First-principles data

[r2SCAN-D4//PBE0-D3(BJ)] the gas-phase reaction SnEt4 → SnEt3 + Et: bond-breaking enthalpy at 298 K = 238.4 kJ/mol
[ωB97M(2)//PBE0-D3(BJ)] the gas-phase reaction AsMe2(NEtMe) → AsMe2 + NEtMe (remark: not checked against measurements): bond-breaking enthalpy at 298 K = 246.7 kJ/mol
[CCSD(T)//PBE0-D3(BJ)] gas-phase reaction MgI → Mg + I (remark: not checked against measurements): bond-breaking enthalpy at 298 K = 177.9 kJ/mol
[PBE0-D3(BJ)] gas-phase reaction SiMe3(NEt2) → SiMe3 + NEt2 (remark: not checked against measurements): bond-breaking enthalpy at 298 K = 369.8 kJ/mol, molar reaction entropy Δ_rS_m at 298 K and 1 bar = 189 J/(mol K)